DFT-PBEsol predicts that the (101) facet of Au$_{2}$In (I4/mcm, No. 140) (9.1 Å thick layer) has a theoretical E$_{g}$ of 0.00 eV. r2SCAN+SOC gives $\mathrm{V_{Sn}}^{×}$ in CaCuSn (P31m, No. 157) (pure-element reservoirs, 27-atom supercell) (remark: doubtful: it includes the strain energy of another functional's geometry) a formation energy of 1.80 eV. HISS predicts that RbAgS3 (C2/c) has a theoretical E$_{g}$ of 2.76 eV. DFT-r2SCAN predicts that $\mathrm{Li_{Pd}}$ in SrPdAg$_{4}$ (P-6m2, No. 187) (on 1 of 6 sublattice sites) has an a of 5.639 Å, a lattice parameter c of 4.560 Å, a mean dopant-site bond length (CN = 6) of 2.801 Å and a change in average atomic volume of 0.488 %. HISS gives CoRh$_{3}$Te$_{4}$Br$_{4}$ (R3m, No. 160) a theoretical E$_{g}$ of 1.75 eV. PET-OMAD-S (machine-learned potential) gives Zr2TiRuN4 (No. 11) a formation enthalpy of -1.36 eV atom⁻¹. r2SCAN+rVV10 predicts that Ag substituting for Ni (next to 4 Fe, 4 Ni and 4 Zn) in FeNi4Zn3 (P4/mmm) (12.5% Ag) has an average DOS within approximately ±0.4 eV of the Fermi level of 0.471 states/eV per atom, a spin polarization around the Fermi energy of -33.32 %, a M$_{tot}$ per cell of 7.287 Bohr magnetons and a highest spin magnetic moment among all atomic sites of 3.105 Bohr magnetons. DFT-PBEsol gives the (100) facet of LaCuIn$_{3}$ (I4mm, No. 107) (9.0 Å thick layer) (remark: doubtful) an average DOS within approximately ±0.2 eV of the Fermi level of 0.654 states/eV per atom.